Computed values

| Formula | Space group | Functional | Volume [Å³/atom] |
|---|---|---|---|
| InSb₂Te₄ | R3̄m, #166 | optB86b-vdW | 31.7 |